Calculated properties

| crystal | symmetry | system | method | remark | result |
|---|---|---|---|---|---|
| Ru_i in amorphous Ru46W28N26 | - | optimized from starting points in the largest free-volume pockets, avg. over sites | DFT-r2SCAN | this method missed its lab check; a learned potential made the glass; some hops end in hardly any well; the glass settled further at some sites; single hops understate the barrier to diffusion | E_m of the easiest single hop 1.11 eV; insertion energy at the transition state of the easiest hop, with respect to bulk Ru 1.96 eV |
| gaseous GaF2Br | - | name: bromodifluorogallium | r²SCAN-D4//ωB97X-D3(BJ) | this method's mean absolute error is over its lab check's limit | VIE 11.78 eV |
| amorphous In-Ga-Zn oxide (In:Ga:Zn = 5:1:3) | - | In atom (bonded to 5 O; 3.39 Å from the defect) at interstitial H (charge +1; as a hydroxyl; nearest metals Zn at 2.4 Å, In at 2.6 Å, Ga at 2.6 Å, In at 2.8 Å and In at 3.1 Å) | DFT-r2SCAN | such values missed their lab check, which had only other elements; a learned potential made the glass; the sign means little, as η is near 1 | C_Q(¹¹⁵In) -165 MHz; EFG asymmetry parameter η 0.91 |
| amorphous InGaZnO4 of low density (5.53 g/cm³) | - | O atom (bonded to 1 In, 1 Ga and 1 Zn; to 1 In and 2 Ga without the defect; 2.25 Å from the defect) at an O vacancy (charge +2; the missing O was bonded to 1 Ga and 2 Zn; nearest metals Zn at 2.3 Å, Ga at 2.3 Å, Ga at 3.0 Å, Zn at 3.2 Å and Ga at 3.8 Å) | HSE06 on r²SCAN geometries | such values missed their lab check; a learned potential made the glass; includes a lasting rearrangement of the glass | ¹⁷O quadrupolar coupling constant C_Q 5.59 MHz |
| bare Cu(111) versus amorphous SiO2 with 4.1 OH per nm² | - | initial uptake of Hf(NO3)4 with no inhibitor, precursor at 10 Pa | transition-state theory on r²SCAN+rVV10 (no better than guessing on published processes) | this method missed its lab check on sticking probabilities; first steps on ideal surfaces, not a film's selectivity; one patch of a glass that a learned potential made; the limits are for a further step that takes 1 s or no time; the slab has a lower form; this approach missed its lab check on selectivity; uptake on Cu(111) may be too high | lower bound on log10 of the ratio of uptake rates, Cu(111) to SiO2, at 150 °C 0.0; maximum log10 ratio of uptake rates, Cu(111) over SiO2, at 150 °C (upper bound) 1.8 |
| wurtzite AlN | P63mc, hexagonal | C_Al defect, charge -2, spin 1/2, about Cs symmetry, nucleus: Al with 4 N at 1.83 to 1.91 Å, 4.39 Å from the atom with the most spin | PBEsol on HSE06 geometries | this charge is never the stable one | ²⁷Al nuclear quadrupole coupling constant (NQCC) 3.36 MHz; net spin within the atom's Voronoi cell 0.004 electrons |
| the reactant complex of the gas-phase reaction WCl5 + Si(O)(OSiH3)2 → W(OSiCl(OSiH3)2)Cl4 | - | doublet; second reactant: a molecular model of a silanone, which is an Si=O; surface modeled: silica | ωB97X-D3(BJ) | - | relative entropy at 298 K and 1 bar (vs. separated reactants) -197.3 J/(mol K); r(W–Si) for the extra bond linking the two reactants 3.25 angstrom; Mayer bond order of the extra tungsten–silicon bond connecting the two reactant fragments 0.18; r(W–H) for the extra bond linking the two reactants 1.94 angstrom; Mayer bond order of the extra tungsten–hydrogen bond connecting the two reactant fragments 0.32; overall charge on the first reactant's atoms by Hirshfeld (stockholder) partitioning 0.24 e |
| reaction WCl5* + Zn* → WCl4* + ZnCl* on the W(110) surface | - | - | optB88-vdW//rev-vdW-DF2 | the same calculation in rev-vdW-DF2 missed its lab check; only an estimate, as no saddle converged | activation barrier from reactants adsorbed at infinite separation 0.01 eV |